First-principles data

crystal, space group, case, functional, computed VBM–CBM gap [eV]
TaNi2P2, "P-3m1, no. 164", -, optB86b-vdW, 0.00
BaRuPtO6, P312, -, optB88-vdW, 0.00
Ir3Ni, P-6m2, "(11-20) surface, 4.0 Å film", HSE06, 0.00
Nb3WC4(11-20) surface, "R-3m, no. 166", thickness t = 4.7 Å, HSE12, 0.00
In2Po5, "C2/m, no. 12", "two-dimensional structure, 2-layer", rVV10, 0.39
In5Al(100) surface, "Cmmm, no. 65", thickness t = 10.1 Å, HSE06, 0.00
BeHg3S4, "I-42m, no. 121", -, HSE06, 1.39
BaSnNb2O8(100) surface, "C2/m, no. 12", thickness t = 9.0 Å, HSE03, 2.60